r2SCAN+rVV10 gives polar orthorhombic ZrO₂ (space group Pca2₁) ((011) epitaxial film, in-plane biaxial strain +1%) a Z*(Zr), mean of 5.37 e and a Z*(O), mean of -2.69 e.